With DFT-PBE, we obtain for the (110) Au4Ti surface [I4/m] (13.6 Å film) (remark: doubtful: it includes the strain energy of another functional's geometry) a surface energy σ of 0.98 J/m2. Calculations on Zn2Cd3MgO6 [Cm] with MACE-MPA-0 (machine-learned potential) yield a bulk modulus of 118 GPa. With DFT-PBE, we obtain for Cd6S3TeSe2 [P31m] a ρ_calc of 5.072 g cm⁻³, an avg. NN distance r_NN of 2.614 Å, a lattice parameter a of 7.506 Å, a c of 7.087 Å, an average distance from Se to its 4 nearest neighbors of 2.661 Å and an average distance from Te to its 4 nearest neighbors of 2.820 Å. With DFT-PBEsol, we obtain for vanadium at the Ti position (20-fold site) in TiBe3 [R-3m] (11.1% V) a density of electronic states g(E) within roughly 0.4 eV on either side of the Fermi level of 0.530 states/eV per atom, a spin polarization P close to the Fermi level of -5.99 %, a net magnetic moment of the simulation cell (spin only) of 5.17 μ_B and a largest local spin magnetic moment μ_spin of 0.603 μ_B. With DFT-PBE, we obtain for the neutral Ga(Al) defect (site 3 of 3) in AlGaN2 [Cm] (48-atom cell) an average outward breathing displacement of the defect's nearest neighbours of 0.055 Å and a maximum host-atom displacement of 0.060 Å. With PET-OMAD-S (machine-learned potential), we obtain for the (100) Pb5S4Se surface [Immm] (8.6 Å film) a surface energy σ of 0.34 J/m2. Calculations on the (100) Ni3Ru surface [Pmmn] (8.2 Å film) with DFT-PBEsol yield a calculated energy band gap of 0.00 eV. With DFT-r2SCAN, we obtain for the (11-20) In2Cu2AuNi surface [P3m1] (4.4 Å film) a calculated energy band gap of 0.00 eV. Calculations on the neutral V(Si) defect (site 11 of 11) in GeSi11 [Cm] (36-atom cell) with DFT-r2SCAN (remark: doubtful) yield a net magnetic moment of the simulation cell (spin only) of 0.499 μ_B and a largest local spin magnetic moment μ_spin of 0.144 μ_B. Calculations on a free-standing 2D crystal of MoSSe [Cm] (1 layer) with vdW-DF (remark: doubtful: it includes the strain energy of another functional's geometry) yield a formation energy from the elements of -0.69 eV atom⁻¹. Calculations on the neutral V(S) defect in ZnS [Imm2] (under +0.75% of biaxial strain in the (110) plane, 32-atom cell, Zn-rich) with MACE-MPA-0 (machine-learned potential) yield an E_form of 2.18 eV. With DFT-PBEsol, we obtain for the Co(Fe) defect in zinc-blende FeN [F-43m] (1 in 16) (remark: doubtful) a density of electronic states g(E) within roughly 0.4 eV on either side of the Fermi level of 0.634 states/eV per atom. With DFT-PBE, we obtain for the (11-20) MgHf surface [P-6m2] (7.6 Å film) a density of electronic states g(E) within roughly 0.2 eV on either side of the Fermi level of 1.063 states/eV per atom. Calculations on the (11-20) ZnMgO2 surface [P3m1] (9.9 Å film) with PET-MAD-S 1.6 (machine-learned potential) yield a surface energy σ of 1.35 J/m2. With DFT-PBEsol, we obtain for the Te(Se) defect (site 1 of 3) in Al2Se3 [Cc] (1 in 18) a lattice parameter a of 11.73 Å, a b lattice parameter of 6.749 Å, a c of 7.336 Å, a mean dopant-site bond length (CN = 2) of 2.526 Å and a relative change in volume per atom of 1.483 %. Calculations on a neutral W-on-Ta antisite in WTaS2Se2 [P-6m2] (24-atom cell) with rev-vdW-DF2 yield a density of electronic states g(E) within roughly 0.4 eV on either side of the Fermi level of 0.302 states/eV per atom.